Calculated properties

Q: What does r²SCAN give for C2/m β-Ga2O3 with 4.17% Mo-for-Ga substitution (1.6×10²¹ dopants per cm³) (periodic supercell, dopant charge state q = 0, site next to 6 O, undoped r2SCAN cell parameters, SOC not included) (remark: not checked against measurements)?
A: The Ω_cell × rms electron–dopant matrix element Mkk′ for k and k′ 0.67 Å⁻¹ apart at 1.21 eV from the band edge is 47 eV Å³.

Task: estimate the HSE06 ΔSCF on r²SCAN geometries result for an O atom (neighbours Ga at 1.83 Å (which has 5 O), In at 2.11 Å (6 O), In at 2.13 Å (5 O)) in amorphous InGaZnO4 with a low mass density of 5.53 g cm⁻³ (no defects, quench #2) (remark: not checked against measurements; a learned potential made the glass).
Answer: O 1s chemical shift in binding energy, referenced to the average of all O sites in the defect-free film -0.49 eV

Q: What does RPBE on rescaled rev-vdW-DF2 geometries give for a single Ag dopant replacing a host atom 3.7 Å under the Rh(100) surface (remark: the same calculation in rev-vdW-DF2 missed its lab check on pure metals)?
A: The E_sub (Ag replacing Rh, solid Ag and Rh as references) is 1.09 eV.

Q: What does r²SCAN give for an O atom (bonded to 3 In and 1 Zn; 3.44 Å from the defect) at interstitial H (charge +1; as a hydroxyl; nearest metals Zn at 2.4 Å, Zn at 2.6 Å, Zn at 2.6 Å, In at 2.7 Å and Zn at 2.8 Å) in amorphous In-Zn-O with In:Zn = 1:2 (remark: such values missed their lab check; a learned potential made the glass)?
A: The ¹⁷O quadrupolar coupling constant C_Q is 2.33 MHz and the EFG tensor asymmetry is 0.54.

Task: estimate the rev-vdW-DF2 result for Ti(CH3)Cl3(ads) on TiSi2(021) (C49 structure, Si termination, a < c < b).
Answer: vibrational zero-point energy change accompanying adsorption 0.02 eV, Bader charge on the adsorbate (net) -0.11 e, adsorption-induced work function change at a coverage of one adsorbate per 1.36 nm² -0.21 eV and upper end of the adsorbate's harmonic vibrational spectrum 3027 cm^-1

Task: estimate the ωB97M-V/SMD//B3LYP-D4 result for OH⁻-mediated Si–N bond breaking in the SiH(OH)2-NHSiH3 cluster model of silicon nitride in water (extra explicit waters: 3, etchant: 1 M, mechanism: associative) (remark: this method missed its lab check; the change with temperature is unreliable; ωB97M-V's Si-N barriers are far below those from measured etch rates).
Answer: activation free energy at 80 °C (largest rise from the reactants or any earlier minimum) 55.0 kJ/mol and log10 of the reaction rate per bond in 1/s from the Eyring equation at 80 °C with 1 M etchant 4.7

Task: estimate the PBE0-D3(BJ) result for the gas-phase reaction CdMe2 + H2O → CdMe(OH) + CH4 (remark: not checked against measurements; the barrier from the reactants' complex may be much higher).
Answer: HTS − ΣH(separated reactants) at 298 K, one step 79.5 kJ/mol and entropic term ΔS‡ of the one-step barrier at 298 K and 1 bar, measured from separated reactants -112 J/(mol K)

Task: estimate the transition-state theory on rev-vdW-DF2//r²SCAN+rVV10 result for the reaction Si-H* + Si2Cl6 → Si-Si(SiCl3)Cl2* + HCl (ligand exchange on a hydrogen-ended surface; SiCl3 = trichlorosilyl) on hydrogen-terminated Si(111) surface with one H atom bonded to each topmost Si (computational cell spanning 1.15 nm^2) (remark: not checked against measurements).
Answer: log10 reaction rate (s⁻¹ per free site, from the gas, 1 Torr, 100 °C) -24.1, log10 reaction rate (s⁻¹ per free site, from the gas, 1 Torr, 200 °C) -18.9, log10 reaction rate (s⁻¹ per free site, from the gas, 1 Torr, 300 °C) -15.4, log10 reaction rate (s⁻¹ per free site, from the gas, 1 Torr, 400 °C) -13.0, log10 of the first-order rate constant in s⁻¹ for barrier crossing from the adsorbed state at 100 °C -16.3 and log10 of the first-order rate constant in s⁻¹ for barrier crossing from the adsorbed state at 200 °C -10.2

Task: estimate the ωB97M-V/SMD//B3LYP-D4 with no outer waters result for aqueous-phase [Sb(HO2)2(OH)4]− (octahedral, singlet, ligand bound by 2 O, protonated at O ×2; ligand, in any protonation state: peroxide).
Answer: lowest Wiberg bond order from Sb to the ligand's O 0.48, highest Wiberg bond order from Sb to the ligand's O 0.49, WBI_min(Sb–OH) 0.58 and highest WBI among the Sb–OH bonds 0.60

Task: estimate the HISS result for a Si dangling bond (backed by two Si and one Ge, a model of the Pb1 centre) near the interface of SiO2 on Si0.5Ge0.5(001) strained to the silicon lattice (z = 1.0 Å into Si0.5Ge0.5, with z = 0 at interface 1) (remark: one site in one model; the same calculation in HSE06 failed its lab check on Si and SiC).
Answer: energy of the 0/-1 transition level relative to the valence-band edge of Si0.5Ge0.5 0.82 eV

Q: What does PBE0-D3(BJ) give for gaseous Al(Me-amd)(C2H5)2 (Me-amd: N,N'-dimethylacetamidinate)?
A: The μD is 3.61 D, the E_HOMO is -6.23 eV, the theoretical frontier orbital energy gap is 5.81 eV, the E_ZPE is 684.8 kJ/mol and the absolute entropy at 298 K and standard pressure is 538 J/(mol K).

Task: estimate the ωB97X-D3(BJ) result for gaseous RhBr (name: rhodium monobromide).
Answer: Hirshfeld charge q(Rh) 0.37 e, Hirshfeld charge q(Br) -0.37 e, Hirshfeld spin population ρ_spin(Rh) 1.94 and Hirshfeld spin population ρ_spin(Br) 0.06